DFT results

formula & system & functional & remark & mean adsorption energy per N atom, N taken from gaseous NH₃ minus 3/2 H₂, negative if exothermic [eV] \\
\hline
layer of N atoms adsorbed on the (110) surface of IrAl terminated by Al and Ir & 5.9 N atoms/nm² & BEEF-vdW on rescaled rev-vdW-DF2 geometries & the same calculation in rev-vdW-DF2 missed its lab check on pure metals; the layer reconstructs the surface, and other reconstructions may be lower; metastable, as a structure with two adatoms bonded lies lower & 1.34 \\
layer of atomic N on the Si-terminated C49-TiSi2(021) surface & axes a < c < b, 9.8 N atoms/nm² & BEEF-vdW on rescaled rev-vdW-DF2 geometries & the same calculation in rev-vdW-DF2 missed its lab check on pure metals; the real surface would probably be partly covered by its own adatoms; the layer reconstructs the surface, and other reconstructions may be lower; metastable, as a structure with one of the layer's atoms under the surface lies lower & 0.01 \\
a layer of atomic N on the Ru(10-10) surface & 10.1 N atoms/nm² & BEEF-vdW on rescaled rev-vdW-DF2 geometries & the same calculation in rev-vdW-DF2 missed its lab check on pure metals; metastable, as a structure with two adatoms bonded lies lower & 0.63 \\